{"compound": "BaAu4", "space_group": "Cmcm", "method": "PBE", "E_f [eV/atom]": -0.5}